When a scheelite lutetium orthovanadate(001) slab (5.5 Å slab) is calculated with GGA-PBEsol, the VBM depth below vacuum is 7.42 eV.

When a neutral vacancy on the Fe sublattice in rhombohedral ferric oxide (Fe2O3) (space group R-3c) (40-site supercell) is calculated with rSCAN, the density of electronic states g(E) within roughly 0.4 eV on either side of the Fermi level is 0.529 states/eV per atom, the spin polarization near the Fermi level is -25.76 %, the total spin moment per cell is 39.01 Bohr magnetons and the largest on-site spin moment is 3.696 Bohr magnetons.